First-principles data

Q: What does DFT (r2SCAN) give for In₄AsSb₃ (space group R3m)?
A: The cell volume per atom is 33.5 Å^3/atom.